First-principles data

ordered MoTe0.5Se1.5 (C2/m); r2SCAN+D3(BJ); mean Te–neighbor distance (3 nearest neighbors) 2.702 Å
AsGaNa (C2/m); HSE06; shortest Na nearest-neighbour distance 2.940 Å; distance from sodium to the furthest atom in its first coordination sphere 3.039 Å
AuCuY2 (Fm-3m), in the Y2CuGa lattice; SCAN; N(E) within ~0.2 eV of E_F 0.533 states/eV per atom; average Fermi velocity 5.073 10⁵ m/s
CsKCu2Cd2S4 (Cmm2); mBJ (remark: doubtful); hole effective mass (harmonic mean over directions) 2.381 m_e